Crystal	Case	Functional	Remark	Hf 4f7/2 BE (vs. E_vac of the adsorbate-free surface, one-point calibration to experiment) [eV]
pristine (001) facet of m-HfO2	surface Hf atom (bonded to 4 O and 2 H, and to Si of the adsorbate; 0.8 Å below the adsorbate-free surface's top heavy atom) beside intact adsorbed trisilylamine, coverage 0.95 per nm²	PBEsol ΔSCF on r²SCAN+rVV10 geometries	its lab check passed, but had no case like this; the surface is metastable, as it has a lower form; its calibration, in a metal, may not carry over; at best metastable, as a reacted form is lower; a bond of the surface opens; less sure for a transition metal in a compound	21.62